GGA-PBE run on tetragonal WSi₂ (space group I4/mmm), (100) face, t_film = 6.5 Å finished: surface energy = 2.7 J/m²
PW91+SOC run on ScTiC₂ (space group R3̄m), Hf substitutional on Sc (Hf_{Sc}), with 25% hafnium finished: density of states within about 0.4 eV of the Fermi level = 0.352 states/eV per atom